{"formula": "Ca6Zr5TiF36", "sg": "C2/m", "xc": "PBE0", "average volume per atom [A^3/atom]": 19.2}